Computed values

According to HSE06-D3(BJ)//r2SCAN+rVV10, the etch step (*Si)(*SiH)2Si• + BCl3(g) → (*Si)(*SiH)2SiCl + BCl2(g) (the dangling bond taking Cl from BCl3) on (110)-oriented silicon in which every top surface atom carries one H atom (1.25 nm² cell) (remark: its k-points omit Γ, so the gap may be too wide) has a computed gap of the thin slab with its surface states (before the step) of 1.57 eV, a highest occupied level of the slab (before the step, relative to vacuum) of -5.28 eV, a lowest unoccupied level of the slab (before the step, relative to vacuum) of -3.71 eV, a computed gap of the thin slab with its surface states (at the transition state) of 1.49 eV, a computed gap of the thin slab with its surface states (after the step, with any gaseous product gone) of 2.51 eV and a highest occupied level of the slab (after the step, with any gaseous product gone, relative to vacuum) of -5.71 eV.
At the transition-state theory on r2SCAN+rVV10 level, one Ag adatom on strained Al(111) (ε$_{xx}$ = ε$_{yy}$ = +3%) (remark: not checked against measurements; the prefactor is assumed, and may be tenfold off) shows a rate per path of exchange with a surface atom (25 °C) of 2900 s⁻¹, a rate per path of exchange with a surface atom (100 °C) of 160000 s⁻¹, a rate per path of exchange with a surface atom (250 °C) of 1.6e+07 s⁻¹ and a rate per path of exchange with a surface atom (400 °C) of 2.1e+08 s⁻¹.
At the r2SCAN+rVV10 with HSE06 band edges level, interstitial Ta in orthorhombic Sb2Se3 (Pnma) (remark: a lower state may be missing; the guest may have taken a host atom's site; spin-orbit coupling matters here, and is left out; less sure for a partly filled d or f shell; an unsure finite-size correction) shows a transition level above valence band (+5/+2) of 0.74 eV and a transition level below conduction band (+5/+2) of 0.67 eV.
According to r²SCAN, Ga on As's site next to S on As's site in zinc-blende GaAs (F-43m) (in its lowest form at each charge) has a lowest principal value of the elastic dipole (positive if it expands the crystal) (charge 0) of -3.4 eV, a middle principal value of the elastic dipole (positive if it expands the crystal) (charge 0) of 2.3 eV and a highest principal value of the elastic dipole (positive if it expands the crystal) (charge 0) of 2.9 eV.
At the HSE level, interstitial H near the interface of HfO2/SiO2 on Si0.75Ge0.25(001) strained to Si (0.6 Å into the Si0.75Ge0.25 from interface 1, the upper (001) face of Si0.75Ge0.25 against SiO2, bonded to 2 Si at charge +1, bonded to 1 Si at charge -1, Fermi level at the VBM of Si0.75Ge0.25, against H2 molecules) (remark: one site in one model; not checked against measurements) shows a formation energy (charge +1) of 0.64 eV and a formation energy (charge 0) of 1.37 eV.
At the HSE level, Ge incorporated on the Y sublattice ($\mathrm{Ge_{Y}}$) in bixbyite Y$_2$O$_3$ (on the Y site with 6 O neighbours at a mean 2.28 Å, net spin 0 μB at charge -1 and 1 μB at charge -2, in a metastable form at charge -1) (remark: from an extrapolated curve; such values missed their lab check) shows a relaxation energy (charge -2, from the geometry of charge -1) of 1.62 eV.
At the G0W0@ωB97X-D3(BJ)//ωB97X-D3(BJ) level, gaseous Pb(OH)4 (name: tetrahydroxolead) (remark: not checked against measurements) shows a binding energy of occupied level 2 (counted from the highest, with levels of like energy grouped) of 12.0 eV, a binding energy of occupied level 3 (counted from the highest, with levels of like energy grouped) of 12.9 eV, a binding energy of occupied level 4 (counted from the highest, with levels of like energy grouped) of 14.6 eV, a binding energy of occupied level 5 (counted from the highest, with levels of like energy grouped) of 16.6 eV, a binding energy of occupied level 6 (counted from the highest, with levels of like energy grouped) of 18.9 eV and a binding energy of occupied level 7 (counted from the highest, with levels of like energy grouped) of 30.5 eV.
According to DD-RSH-CAM, K on Al's site in YAl3N4 (Cm) (an ordered alloy, on the 2a site with 4 N neighbours at a mean 1.95 Å) (remark: this charge state isn't settled) has a distance from the K atom to its nearest neighbour, N (charge -2) of 2.47 Å and a displacement of the K atom from the lattice site (charge -2) of 0.09 Å.
At the r2SCAN+rVV10 level, lone V adatom on a suspended 1T-PtSe$_2$ sheet, one layer thick, with a single Pt vacancy (where it lands from below) shows a Bader charge of V of 1.20 e, a Hirshfeld moment of V of 2.34 μB, a net spin moment of 3 μB, a shortest V-Pt distance of 2.45 Å and a shortest V-Se distance of 2.47 Å.
At the r2SCAN+rVV10//rev-vdW-DF2 level, the reaction Ni(dmap)2(g) + 2 BH3(g) → Ni(s) + 2 BH2OCH(CH2N(CH3)2)(CH3)(g) + H2(g) (dmap: 1-dimethylamino-2-propoxide) (remark: this method missed its lab check, putting depositions too far uphill) shows an electronic reaction energy of -4.49 eV, a reaction free energy with each gas at 1 bar (200 °C) of -4.32 eV, a reaction free energy with each gas at 1 bar (300 °C) of -4.31 eV and a reaction free energy with each gas at 1 bar (400 °C) of -4.29 eV.
At the r²SCAN level, Ga2O3 (R-3c) (corundum-type structure, in tension along [0001], other stresses relaxed) (remark: past the first instability in r2SCAN) shows a shortest Ga-O distance (among the unstrained crystal's neighbours, at the highest stress) of 1.94 Å and a longest Ga-O distance (among the unstrained crystal's neighbours, at the highest stress) of 2.29 Å.
According to LAK on r2SCAN geometries, an O atom (bonded to 4 Zn; 3.38 Å from the defect) at interstitial H (charge +1; as a hydroxyl; nearest metals Zn at 2.4 Å, Zn at 2.4 Å, Zn at 2.5 Å, Zn at 2.6 Å and Zn at 2.8 Å) in a-GaZnO (Ga:Zn = 1:5) (remark: such values missed their lab check; a learned potential made the glass; includes a lasting rearrangement of the glass; the sign means little, as η is near 1) has a quadrupole coupling C_Q of ¹⁷O of -1.03 MHz.
According to PBE0-D3(BJ)//ωB97X-D3(BJ), the gas-phase conversion of Co(CH$_2$CHCH$_2$)(CO)$_3$ to Co(SiCl$_3$)(CO)$_3$ via silylation by SiHCl$_3$ with release of CH$_3$CHCH$_2$ (remark: not checked against measurements; an atom bridges the metal and another atom in the product) has a reaction enthalpy at 298 K of 12.8 kJ/mol.
According to r²SCAN, an Pt atom occupying an Ti site in amorphous Ti$_{35}$Al$_{15}$N$_{50}$ (mean over sites) (remark: a learned potential made the glass) has a Bader charge of Pt of -0.39 e, a Bader volume of Pt of 22.1 Å³, a magnetic moment of Pt of 0 μB and a distance from Pt to its nearest atom of 2.05 Å.
At the HISS + transition-state theory with r2SCAN prefactors level, an O$_2$ molecule at an interstitial site in amorphous InGaZnO with an In:Ga:Zn ratio of 3:2:1 (mean over sites beside voids) (remark: a learned potential made the glass; not checked against measurements; it may sooner change its charge at most sites; a lower hop is often missed; one hop doesn't show how mobile it is) shows a log10 of the lowest-barrier hop's rate per second (charge 0, O2 moves to another place, at 100 °C) of -14.8, a log10 of the lowest-barrier hop's rate per second (charge 0, O2 moves to another place, at 250 °C) of -7.1 and a log10 of the lowest-barrier hop's rate per second (charge 0, O2 moves to another place, at 400 °C) of -2.8.
According to PBE0-D3(BJ)/SMD//B3LYP-D4, rupture of the Si-O bond of Si(OH)$_2$-O in cyclic Si(OH)$_2$O(SiH$_2$O)$_3$ by H$_3$PO$_4$ with H$_3$O⁺ in water, Si(OH)$_2$O(SiH$_2$O)$_3$ serving as a cluster model of SiO$_2$ (3 further explicit waters, etchant at 1 mol/L, its parts already together, an alternative to the lowest path found, associative path) (remark: this method missed its lab check) has a Gibbs energy barrier at 25 °C (largest rise from the reactants or any minimum reached first) of 73.7 kJ/mol.
According to r2SCAN with HSE06 band edges, Sr incorporated on the Al sublattice ($\mathrm{Sr_{Al}}$) in Al7 N8 Sc1 (Cm) (an ordered alloy, on the 2a site with 4 N neighbours at a mean 1.91 Å, with the pure elements as reservoirs) (remark: not converged with the cell's size; not checked against measurements) has a formation energy with Fermi level in mid gap of 3.89 eV and a most stable charge with Fermi level in mid gap of -1 e.
According to RPBE//rev-vdW-DF2, the dissociation step *HCOOH → *HCO + *OH on O/Ru(10-15) with 8.9 O atoms per nm² already on the surface (1.35 nm² cell) (remark: not checked against measurements; the layer rearranges into a higher form than its reference, and a lower one may exist; the search may have missed a lower arrangement of the layer) has a reaction energy (each species adsorbed separately) of 0.40 eV.
At the PBEsol ΔSCF on r2SCAN+rVV10 geometries level, a C atom (bonded to 3 H and Al; one of 2 alike) of intact adsorbed AlMe2(OiPr) on clean Ge(100)-p(2×2) with buckled dimers (coverage 0.78 per nm²) (remark: not checked against measurements) shows a core-level C 1s binding-energy shift (relative to C bonded to 3 H and Al in gaseous AlMe2(OiPr)) of -1.64 eV.
According to LDA on r2SCAN+rVV10 geometries, a wurtzite Al$_{0.75}$Y$_{0.25}$N(0001) capacitor with Zr(0001) electrodes under short-circuit boundary conditions (8 cation planes thick, ordered alloy with zigzag chains of the rarer cation, hcp Zr strained to fit the film, single domain) (remark: the same calculation in r2SCAN+rVV10 missed its lab check; an interface reacted; a band edge is near the Fermi level in r2SCAN+rVV10, so carriers may spill into the film; includes any change in the interface's bonding) has a change in the electron barrier on polarization switching (pointing away from the electrode minus toward it) of -1.10 eV.
At the r2SCAN + defect scattering theory level, Cl at a vacancy of Cu near Cu on Al's site in Al1 Cu1 (C2/m) (replacing one 2d Al atom, cell with β = 125°) (remark: not checked against measurements) shows a residual resistivity in the dilute limit (averaged over directions) of 27.6 μΩ cm per at.%, a residual resistivity in the dilute limit (along a) of 33.6 μΩ cm per at.%, a residual resistivity in the dilute limit (along b) of 24.7 μΩ cm per at.% and a residual resistivity in the dilute limit (along c) of 22.8 μΩ cm per at.%.
According to r²SCAN, InN (P63mc) with Se on 1.39% of the N sites (4.5×10²⁰ cm⁻³) (periodic array of neutral dopants, at the undoped r2SCAN lattice, no spin-orbit coupling) (remark: not checked against measurements) has a band velocity relative to the undoped band's (corrected for the array's band folding, at the Fermi surface) of 1, a spectral weight kept by the unfolded band (at the Fermi surface) of 99 %, a share of the band on Se (at the Fermi surface) of 0.6 % and a share of the band on the replaced atom before doping (at the Fermi surface) of 0.8 %.
According to harmonic transition-state theory on optB88-vdW//rev-vdW-DF2, *CH$_3$CH$_2$I → *C$_2$H$_5$ + *I on CO*-precovered Ir(111), 7.8 CO* nm⁻² (1.03 nm² cell) (remark: the same calculation in rev-vdW-DF2 missed its lab check on clean surfaces' barriers; the layer rearranges into a higher form than its reference, and a lower one may exist; the barrier may be too high, as the path starts above the reactants' lowest state; further bonds break past the saddle) has a log10 of the forward rate constant in s⁻¹ (200 °C) of 4.3, a log10 of the forward rate constant in s⁻¹ (300 °C) of 5.7, a log10 of the forward rate constant in s⁻¹ (400 °C) of 6.7 and a log10 of the backward rate constant in s⁻¹ (300 °C, per site at unit coverages) of 0.7.
According to ωB97M-V/SMD//B3LYP-D4, the second transition state in the aqueous cleavage of the In-O bond of In(OH)2(H2O)-OZn(OH)(H2O)2 (a cluster model of an oxide of In, Ga, Zn or Sn, such as IGZO or ITO) by H3PO4 (3 further explicit waters, etchant at 1 mol/L, a path on which the metal first binds the new group; at this point: In-O breaks and H transfer) has a In-O Wiberg bond order (bond to the leaving group) of 0.23, an intrinsic atomic orbital charge on the central In of 1.54 e and an intrinsic atomic orbital charge on the leaving O of -0.86 e.
At the rev-vdW-DF2 level, CH$_2$CO(ads) on RuAl(110) with Al/Ru termination (remark: some starts fell apart, so it may be short-lived) shows a shortest bond from adsorbate C to surface Ru of 2.02 Å, a shortest bond from adsorbate C to surface Al of 2.50 Å, a shortest bond from adsorbate O to surface Al of 1.88 Å, a shortest bond from adsorbate O to surface Ru of 2.38 Å, a C-H bond length within the adsorbate of 1.09 Å and a C-C bond length within the adsorbate of 1.41 Å.
According to r2SCAN ΔSCF, an In atom (with a share of the trapped electrons; neighbours O at 2.16, 2.27, 2.27 and 2.36 Å; nearest metal In at 3.04 Å; 1.6 Å from the defect) at an O vacancy with one H 2.3 Å away (charge -1; as H on metal; the missing O was bonded to 2 In and 1 Zn; the metals nearest to the vacant site are In at 1.6 Å, In at 1.8 Å, Zn at 2.3 Å, Zn at 2.8 Å and Zn at 3.3 Å) in amorphous mixed oxide of indium, gallium and zinc in the atomic proportions 2:1:2 (remark: not checked against measurements; a learned potential made the glass; metals trap two of the electrons, and in HSE06 such forms are almost never as stable as charge +1; without the cell's charged background, about 0.2 eV higher per unit of positive charge) has a core-level In 3d binding-energy shift (relative to its element's mean in the defect-free film) of -0.06 eV.
At the HSE06-D3//r2SCAN+rVV10 level, GaMe3 adsorbed on 4H-SiC(000-1), with one H on each top C atom (coverage 1.02 per nm², intact) (remark: not checked against measurements) shows an adsorption energy (negative if bound) of -0.59 eV.
According to r2SCAN on HSE06 geometries, Au incorporated on the Ga sublattice ($\mathrm{Au_{Ga}}$) in zinc-blende GaP (charge +1, spin 3/2, about Td symmetry, nucleus: Ga with 4 P at 2.36 Å, 6.67 Å from the atom with the most spin, mean of 12 alike) (remark: the ground state is unsure; the isotropic part lacks core polarization; in a test radical the isotropic part was over 25% off the all-electron value) has an isotropic ⁶⁹Ga hyperfine coupling a of -3.81 MHz and an axial ⁶⁹Ga hyperfine coupling b (A∥ = a + 2b) of -0.14 MHz.
At the r2SCAN with HSE06 band edges level, Re incorporated on the Al sublattice ($\mathrm{Re_{Al}}$) in yttrium aluminum garnet (Y$_3$Al$_5$O$_{12}$) (on the 16a site with 6 O neighbours at a mean 1.92 Å, with the pure elements as reservoirs) (remark: not checked against measurements) shows a formation energy with Fermi level in mid gap of 5.40 eV and a most stable charge with Fermi level in mid gap of 1 e.
According to r²SCAN, the N_2O≡Si• dangling bond with added F, near the Si$_2$N$_2$O/Si(001) interface (3.5 Å into the amorphous Si2N2O from interface 1) (remark: one site in one model; shallow levels aren't counted; a lower structure may be missing) has a stable charge across the gap of Si of 0.00 e.
At the LAK on r2SCAN geometries level, an O atom (bonded to 1 Ga and 2 Zn; to 1 Ga and 3 Zn without the defect; 2.75 Å from the defect) at an O vacancy with one H 3.7 Å away (charge -1; as H on metal; the missing O was bonded to 1 Ga and 3 Zn; the metals nearest to the vacant site are Ga at 1.3 Å, Ga at 1.7 Å, Zn at 2.3 Å, Zn at 3.3 Å and Zn at 3.4 Å) in amorphous mixed oxide of indium, gallium and zinc in the atomic proportions 1:3:6 (remark: such values missed their lab check; a learned potential made the glass; metals trap two of the electrons, and in HSE06 such forms are almost never as stable as charge +1) shows a quadrupole coupling C_Q of ¹⁷O of 5.51 MHz.
At the r2SCAN+rVV10//rev-vdW-DF2 level, loss of SiH$_3$ from adsorbed SiH$_3$CH$_3$, giving CH$_3$* and SiH$_3$*, on Si-terminated NbSi$_2$(10-12) already carrying 7.8 CH$_3$O per nm² (1.53 nm² cell) (remark: not checked against measurements; the surface itself rearranges; an adsorbed state may be short-lived; the layer rearranges into a higher form than its reference, and a lower one may exist) shows a reaction energy (each species adsorbed separately) of 0.74 eV.